formula, symmetry, case, functional, remark, surface energy σ [J/m^2], measured
GaAlAsSb(112̄0) surface, R3m, film thickness 6.3 Å, PBEsol+D3(BJ), doubtful: it includes the strain energy of another functional's geometry, 0.89, -
TiPtSi(010) surface, Pnma, film thickness 3.8 Å, PET-OMat-S (machine-learned potential), -, 2.04, -
powellite (CaMoO₄), -, "(001) slab, film thickness 5.7 Å", PBE, doubtful: it includes the strain energy of another functional's geometry, 0.40, -
In3P2As, P3m1, "(11-20) surface, 6.3 Å film", PBE, doubtful: it includes the strain energy of another functional's geometry, 0.56, -
LaNiBN, P4/nmm, "(001) surface, 22.4 Å film", RPBE, doubtful: it includes the strain energy of another functional's geometry, 0.64, -
Al3P2As, I-4m2, "(100) surface, 3.9 Å film", PET-OMat-S (machine-learned potential), -, 0.65, -
LiTi2O4, Imm2, "(010) surface, 10.0 Å film", PBEsol, -, 0.75, -
rhombohedral Bi, R-3m, "(11-20) surface, 11.5 Å film", PET-OMat-S (machine-learned potential), -, 0.54, "Bi (phase not stated): mean surface energy 0.55 J/m² (523 K, approximate value)"
alpha-Pt₂Si(101) surface, -, film thickness 13.1 Å, PBEsol, -, 1.52, -
NaCrS2, P-3m1, "(11-20) surface, 7.0 Å film", LDA, doubtful: it includes the strain energy of another functional's geometry, 1.06, -
GeSiO4, P21, "(001) surface, 14.0 Å film", LDA, doubtful: it includes the strain energy of another functional's geometry, 1.76, -
Pb₃Sn₂Se₂Te₃(010) surface, Imm2, film thickness 12.5 Å, PET-OMat-S (machine-learned potential), -, 0.08, -
NaAlSi, P4/nmm, "(100) surface, 8.1 Å film", MACE-MPA-0 (machine-learned potential), -, 0.67, -
EuCd₂As₂(0001) surface, P3̄m1, film thickness 14.5 Å, PBE, -, 0.41, -
ε-TaN(101̄0) surface, P6̄2m, film thickness 11.9 Å, MACE-MPA-0 (machine-learned potential), -, 1.73, -
matlockite-type BaFI, P4/nmm, "(100) surface, 9.2 Å film", PBEsol, -, 0.36, -
In₄AlP₃Sb₂(112̄0) surface, R3m, film thickness 4.3 Å, LDA, doubtful: it includes the strain energy of another functional's geometry, 0.54, -
LiAlO2, P41212, "(001) surface, 9.4 Å film", PBE, -, 1.58, -
Ni₂B(100) surface, I4/mcm, film thickness 5.0 Å, LDA, doubtful: it includes the strain energy of another functional's geometry, 3.15, -
Zr₂Ga(100) surface, I4/mcm, film thickness 9.9 Å, PBEsol, -, 2.22, -
Hf₃Ti₂N₅(100) surface, C2/m, film thickness 18.2 Å, PBE, -, 2.47, -
AgZr₂(001) surface, I4/mmm, film thickness 18.2 Å, PET-MAD-S 1.6 (machine-learned potential), -, 2.54, -
α-PbF₂(001) surface, Pnma, film thickness 15.7 Å, CHGNet 0.3.0 (machine-learned potential), -, 0.16, -
LaH3, Fm-3m, "(110) surface, 11.7 Å film", PBEsol, -, 0.86, -
TaVC₂(112̄0) surface, R3̄m, film thickness 4.6 Å, PBE, -, 3.27, -
In₃GaN₄(112̄0) surface, R3m, film thickness 3.4 Å, PET-MAD-S 1.6+D3(BJ) (machine-learned potential), -, 1.36, -
TiTaAl4, Amm2, "(010) surface, 9.7 Å film", PBE, doubtful: it includes the strain energy of another functional's geometry, 1.76, -
LuNi2B2C, I4/mmm, "(100) surface, 5.2 Å film", r2SCAN, doubtful: it includes the strain energy of another functional's geometry, 2.50, -
Hf₄ZrN₅(010) surface, Immm, film thickness 4.5 Å, r2SCAN, -, 1.66, -
InGaAlAs₃(010) surface, Imm2, film thickness 6.2 Å, PBE, -, 0.60, -
FeB-type TiSi(001) surface, -, film thickness 5.0 Å, PBE, doubtful: it includes the strain energy of another functional's geometry, 2.46, -
zinc-blende AlAs(110) surface, -, film thickness 22.3 Å, PET-OMat-S (machine-learned potential), -, 0.71, -